- Zr<sub>3</sub>NiIr<sub>2</sub>In<sub>2</sub>Al (Amm2): DFT (r2SCAN) imaginary part of the interband dielectric function at 0.5 eV 40, imaginary part of the interband dielectric function at 0.75 eV 23, imaginary part of the interband dielectric function at 1 eV 20, imaginary part of the interband dielectric function at 1.25 eV 36, imaginary part of the interband dielectric function at 1.5 eV 30, imaginary part of the interband dielectric function at 2 eV 22
- ScPd<sub>8</sub>Te<sub>2</sub> (Immm): DFT (r2SCAN) imaginary part of the interband dielectric function at 3 eV 13, imaginary part of the interband dielectric function at 5 eV 7.3
- YZrCu<sub>2</sub>Ga<sub>2</sub> (P-6m2): DFT (r2SCAN) imaginary part of the interband dielectric function at 0.5 eV 84, imaginary part of the interband dielectric function at 0.75 eV 35, imaginary part of the interband dielectric function at 1 eV 21, imaginary part of the interband dielectric function at 1.25 eV 25, imaginary part of the interband dielectric function at 1.5 eV 20, imaginary part of the interband dielectric function at 2 eV 15
- PrOs2Si2 (I4/mmm): DFT (r2SCAN) imaginary part of the interband dielectric function at 0.5 eV 48, imaginary part of the interband dielectric function at 0.75 eV 29, imaginary part of the interband dielectric function at 1 eV 18, imaginary part of the interband dielectric function at 1.25 eV 13, imaginary part of the interband dielectric function at 1.5 eV 11, imaginary part of the interband dielectric function at 2 eV 9.8
- NbMoPd<sub>4</sub> (Pmmm): DFT (r2SCAN) imaginary part of the interband dielectric function at 0.5 eV 50, imaginary part of the interband dielectric function at 0.75 eV 42, imaginary part of the interband dielectric function at 1 eV 32, imaginary part of the interband dielectric function at 1.25 eV 37, imaginary part of the interband dielectric function at 1.5 eV 31, imaginary part of the interband dielectric function at 2 eV 27
- Zr<sub>2</sub>TaPt (P4/mmm): DFT (r2SCAN) imaginary part of the interband dielectric function at 0.5 eV 53, imaginary part of the interband dielectric function at 0.75 eV 54, imaginary part of the interband dielectric function at 1 eV 44, imaginary part of the interband dielectric function at 1.25 eV 35, imaginary part of the interband dielectric function at 1.5 eV 29, imaginary part of the interband dielectric function at 2 eV 23
- Mg<sub>2</sub>Pd<sub>4</sub>Au<sub>3</sub> (C2/m): DFT (r2SCAN) imaginary part of the interband dielectric function at 3 eV 9.8, imaginary part of the interband dielectric function at 5 eV 4.9
- Sr5Si3 (I4/mcm): DFT (r2SCAN) imaginary part of the interband dielectric function at 0.5 eV 5.2, imaginary part of the interband dielectric function at 0.75 eV 4.5, imaginary part of the interband dielectric function at 1 eV 5.6, imaginary part of the interband dielectric function at 1.25 eV 7.5, imaginary part of the interband dielectric function at 1.5 eV 12, imaginary part of the interband dielectric function at 2 eV 13
- CaMgZn (P-62m): DFT (r2SCAN) imaginary part of the interband dielectric function at 0.5 eV 62, imaginary part of the interband dielectric function at 0.75 eV 33, imaginary part of the interband dielectric function at 1 eV 20, imaginary part of the interband dielectric function at 1.25 eV 17, imaginary part of the interband dielectric function at 1.5 eV 18, imaginary part of the interband dielectric function at 2 eV 13
- TaNb2B6 (P6/mmm): DFT (r2SCAN) imaginary part of the interband dielectric function at 3 eV 6.8, imaginary part of the interband dielectric function at 5 eV 10
- Ba<sub>2</sub>Bi<sub>3</sub> (P4/mbm): r2SCAN+rVV10 imaginary part of the interband dielectric function at 0.5 eV 18, imaginary part of the interband dielectric function at 0.75 eV 24, imaginary part of the interband dielectric function at 1 eV 30, imaginary part of the interband dielectric function at 1.25 eV 18, imaginary part of the interband dielectric function at 1.5 eV 15, imaginary part of the interband dielectric function at 2 eV 12
- ZrTi<sub>2</sub>AuC (P4/mmm): DFT (r2SCAN) imaginary part of the interband dielectric function at 3 eV 11, imaginary part of the interband dielectric function at 5 eV 9.3
- Au<sub>2</sub>InGa<sub>3</sub> (P-4m2): DFT (r2SCAN) imaginary part of the interband dielectric function at 0.5 eV 69, imaginary part of the interband dielectric function at 0.75 eV 43, imaginary part of the interband dielectric function at 1 eV 32, imaginary part of the interband dielectric function at 1.25 eV 23, imaginary part of the interband dielectric function at 1.5 eV 19, imaginary part of the interband dielectric function at 2 eV 29
- HfV<sub>4</sub>Mn<sub>5</sub> (P4/mmm): DFT (r2SCAN) imaginary part of the interband dielectric function at 3 eV 22, imaginary part of the interband dielectric function at 5 eV 9.4
- Ni3Ti-type TiPt<sub>3</sub>: DFT (r2SCAN) imaginary part of the interband dielectric function at 3 eV 30, imaginary part of the interband dielectric function at 5 eV 7.7
- Rh<sub>3</sub>Zn<sub>5</sub> (Cmmm): DFT (r2SCAN) imaginary part of the interband dielectric function at 3 eV 9.1, imaginary part of the interband dielectric function at 5 eV 10
- MgAu<sub>4</sub>Zn<sub>2</sub>Al (R-3m): DFT (r2SCAN) imaginary part of the interband dielectric function at 0.5 eV 33, imaginary part of the interband dielectric function at 0.75 eV 24, imaginary part of the interband dielectric function at 1 eV 22, imaginary part of the interband dielectric function at 1.25 eV 23, imaginary part of the interband dielectric function at 1.5 eV 23, imaginary part of the interband dielectric function at 2 eV 23
- Bi<sub>2</sub>SbAs<sub>3</sub> (Pmmn): r2SCAN+rVV10 imaginary part of the interband dielectric function at 3 eV 4.7, imaginary part of the interband dielectric function at 5 eV 1.3
- Sc<sub>3</sub>RhPtGa<sub>3</sub>Ge (P-6): DFT (r2SCAN) imaginary part of the interband dielectric function at 3 eV 15, imaginary part of the interband dielectric function at 5 eV 7.9
- RhPdAs (F-43m): DFT (r2SCAN) imaginary part of the interband dielectric function at 3 eV 10, imaginary part of the interband dielectric function at 5 eV 7.8
- Sc<sub>2</sub>AsSe (Pmmn): DFT (r2SCAN) imaginary part of the interband dielectric function at 3 eV 8.5, imaginary part of the interband dielectric function at 5 eV 9.4
- zinc monoarsenide (P-1): DFT (r2SCAN) imaginary part of the interband dielectric function at 0.5 eV 11, imaginary part of the interband dielectric function at 0.75 eV 7.5, imaginary part of the interband dielectric function at 1 eV 6.1, imaginary part of the interband dielectric function at 1.25 eV 5.2, imaginary part of the interband dielectric function at 1.5 eV 6.1, imaginary part of the interband dielectric function at 2 eV 10
- MgHfIrZn (F-43m): DFT (r2SCAN) imaginary part of the interband dielectric function at 0.5 eV 29, imaginary part of the interband dielectric function at 0.75 eV 18, imaginary part of the interband dielectric function at 1 eV 29, imaginary part of the interband dielectric function at 1.25 eV 21, imaginary part of the interband dielectric function at 1.5 eV 20, imaginary part of the interband dielectric function at 2 eV 8.7
- Sc<sub>5</sub>Se<sub>2</sub> (C2/c): DFT (r2SCAN) imaginary part of the interband dielectric function at 3 eV 7.2, imaginary part of the interband dielectric function at 5 eV 6.0